Simulation summary

When InAlPSb (P222₁, No. 17) is calculated with optPBE-vdW, the lowest optical phonon frequency at Γ (imaginary shown as negative) is 44.83 cm^-1.

When FePd₄Ni₄ (I4/mmm, No. 139) is calculated with EAM (force field), the lowest optical phonon frequency at Γ (imaginary shown as negative) is 107.1 cm^-1.

We ran PET-OMat-S (machine-learned potential) on Sr2NiO2ClI (I4mm) (remark: doubtful: it relaxed to a cell whose proportions differ from the given one's by over 8%) and found that its lowest optical phonon frequency at Γ (imaginary shown as negative) is 56.65 cm^-1.

When SiC (P-3m1) is calculated with DFT-PBEsol, the lowest optical phonon frequency at Γ (imaginary shown as negative) is 153.5 cm^-1.